According to PBE, Ba2Nb2O12SrZr2 (space group No. 166) (remark: doubtful: it includes the strain energy of another functional's geometry) has an energy of mixing from Sr3Zr2Nb2O12 and Ba3Zr2Nb2O12 in the R-3m structure of -2.009 meV/atom.
At the PBE0 level, BaNb2O12Sr2Zr2 (space group No. 160) (remark: doubtful: it includes the strain energy of another functional's geometry) shows an energy of mixing from Sr3Zr2Nb2O12 and Ba3Zr2Nb2O12 in the R-3m structure of -1.722 meV/atom.